compound	case	method	remark	trap energy E_T − E_V for the +1/0 transition, with respect to the a-In2O3 valence band [eV]
an O vacancy with added 2 F near the interface of amorphous HfO2 on amorphous In2O3	0.6 Å into the amorphous In2O3 from interface 1	DFT (r2SCAN)	one site in one model; a metastable level in HSE06; the glass itself may hold the carrier; the same calculation in HSE06 missed its lab check	0.11